Computed values

* Co3Cu, thin (11-20)-oriented layer, about 7 Å thick ({110} on the underlying cubic axes), with Ag for the outermost Cu: HSE06 net moment 1.49 μB per atom
* C2CrO6Rb (R-3, #148): r2SCAN lattice constant a 4.796 Å, lattice constant c 19.26 Å
* (001)-oriented CrS3Th surface (Pnma, #62), 11.7 Å film: HISS (remark: not the ground state) net moment 0.80 μB per atom
* Br2ClCs3 (P-3m1, #164), neutral Cs-site vacancy (VCs) (next to 3 Br and 3 Cl), 24-atom cell, from the pure elements: r2SCAN defect formation energy 5.45 eV